{"formula": "0.92 µm of Ga3InP4, doped to 1e15 cm⁻³", "xc": "VASP (mBJ)", "VBD [V]": 55.3, "field strength for a hole impact ionisation rate of 10⁴ per cm [MV/cm]": 0.571}
{"formula": "4H-BN epilayer (6 µm, 1E16 cm⁻³ doping)", "xc": "VASP (mBJ)", "VBD [V]": 3750, "electric field at αn = 10⁴ cm⁻¹ [MV/cm]": 9.82, "hole ionization threshold [eV]": 8.20}
{"formula": "10 µm of 3C-SiC, doped to 1e16 cm⁻³", "xc": "VASP (mBJ)", "VBD [V]": 619, "critical electric field [MV/cm]": 1.47, "electric field at αn = 10⁴ cm⁻¹ [MV/cm]": 1.52}
{"formula": "InP (thickness 1.3 µm, doping 1.5e16 cm⁻³)", "xc": "diode avalanche simulation with ionisation coefficients from HSE06-matched PBE bands and PBE phonons", "VBD [V]": 56.5}